DFT results

With r²SCAN, we obtain for Co-site Ni (site 1 of 4) in CoCu [#160] (25% Ni) a lattice parameter a of 2.480 angstrom, a unit-cell edge length c of 50.20 angstrom, an average of the 12 shortest interatomic distances from the doping site of 2.485 angstrom and a volume change per atom of -0.128 %. Calculations on Mn substituting for Mo in TaMo2 [I4/mmm] (1 in 18) with r²SCAN yield a lattice parameter a of 3.179 angstrom, a unit-cell edge length c of 9.604 angstrom, an average of the 8 shortest interatomic distances from the doping site of 2.717 angstrom and a volume change per atom of -0.876 %. With r²SCAN, we obtain for V5Cr4Zn [#123] a lattice parameter a of 2.929 angstrom, a unit-cell edge length c of 14.53 angstrom, a density of 7.036 g/cm^3, an average nearest-neighbor distance of 2.498 angstrom and a minimum atomic pair distance r_min of 2.442 angstrom. Calculations on Zn-site In (site 2 of 3) in ScZn3AlO6 [#160] (1 in 12) with r²SCAN yield a lattice parameter a of 3.227 angstrom, a unit-cell edge length c of 41.62 angstrom, an average of the 4 shortest interatomic distances from the doping site of 2.099 angstrom and a volume change per atom of 1.883 %. With r²SCAN, we obtain for Sc4ZrAg3 [#123] a lattice parameter a of 3.317 angstrom and a unit-cell edge length c of 15.21 angstrom. Calculations on Zr3CP [#63] with r²SCAN yield a lattice parameter a of 3.478 angstrom, a length of lattice vector b of 11.05 angstrom, a unit-cell edge length c of 8.671 angstrom, a density of 6.313 g/cm^3, an average nearest-neighbor distance of 2.376 angstrom and an average bond length from Zr to its 2 closest atoms of 2.314 angstrom. With r²SCAN, we obtain for Ir-site Fe in IrAg2Zn5 [#12] (1 in 4) a lattice parameter a of 5.585 angstrom, a length of lattice vector b of 5.587 angstrom, a unit-cell edge length c of 7.954 angstrom, an average of the 12 shortest interatomic distances from the doping site of 2.692 angstrom and a volume change per atom of -0.205 %. Calculations on Ta-site Cr in L12 TaRh3 (1 in 8) with PBEsol yield a lattice parameter a of 3.833 angstrom, an average of the 12 shortest interatomic distances from the doping site of 2.667 angstrom and a volume change per atom of -0.992 %. With r²SCAN, we obtain for Sr-site Lu in K2NiF4-type Sr2VO4 (1 in 10) a lattice parameter a of 3.784 angstrom, a unit-cell edge length c of 12.66 angstrom, an average of the 9 shortest interatomic distances from the doping site of 2.512 angstrom and a volume change per atom of -0.851 %. With PBEsol, we obtain for CaRuPb2O6 [#14] a lattice parameter a of 5.673 angstrom, a length of lattice vector b of 5.836 angstrom and a unit-cell edge length c of 9.880 angstrom. Calculations on Al-site Ge (next to 8 Al and 4 Cu) in CuAl4 [#139] (5% Ge) with r²SCAN yield a lattice parameter a of 2.804 angstrom, a unit-cell edge length c of 18.91 angstrom, an average of the 12 shortest interatomic distances from the doping site of 2.773 angstrom and a volume change per atom of 0.662 %. With HSE06, we obtain for Cd-site Hg (site 1 of 8) in Cd4S3Se [#160] (1 in 24) a lattice parameter a of 4.206 angstrom, a unit-cell edge length c of 82.53 angstrom, an average of the 4 shortest interatomic distances from the doping site of 2.575 angstrom and a volume change per atom of 0.076 %.